SnSSe in C2/m, 2D sheet, number of layers: 1 by PBE+D3(BJ) => cleaving energy 0.3 J/m^2
GeSc₂Te₃S in Imm2 by DFT-LDA => theoretical density 5.391 g/cm³, average nearest-neighbor distance 2.711 angstrom, length of lattice vector a 5.587 angstrom, cell length b 5.624 angstrom, c-axis lattice parameter 11.32 angstrom, average distance d_avg from Te to the 4 nearest atoms 2.815 angstrom
WSe₂, point defect W_Se⁰ in a sheet, Se-rich limit, 36-atom supercell by DFT (PBE) => ΔEf 7.9 eV
Ga₄SbAs₂P in P-42m by DFT (PBEsol) => bulk modulus 67 GPa
In₃NPSb in P3m1 by DFT (PBEsol) => D(E) averaged from about 0.4 eV below to about 0.4 eV above EF 0.214 states/eV per atom
D019 Mg₃Sn, (0001)-oriented surface, 5.2 Å thick by r2SCAN meta-GGA => vacuum work function 3.9 eV
In₅AlAs₄P₂ in Pmm2, point defect Sn_In (site 2 of 3), 1-in-10 replacement by vdW-DF-C09 (remark: doubtful: it includes the strain energy of another functional's geometry) => substitution energy 0.8 eV
Sc₂InGaAl₂N₆ in Amm2 by DFT (PBEsol) (remark: doubtful: it includes the strain energy of another functional's geometry) => enthalpy of mixing ΔH_mix from the I4mm end members ScInAlN₃ and ScGaAlN₃ 13.57 meV atom⁻¹